| formula | method | result |
|---|---|---|
| yttrium disilicide (103) [I4_1/amd]/FeAl3Si2 (100) [Pbcn] | r²SCAN+rVV10 | W_sep 1.73 J m⁻²; shortest interatomic distance across the interface 2.27 angstrom; contact potential -0.285 eV |
| calcium orthostannate (010) [Pbam]/silicon (100) [Fd-3m], coincidence cell 3 | r²SCAN+rVV10 | shortest interatomic distance across the interface 1.72 angstrom; interface dipole potential -3.17 eV |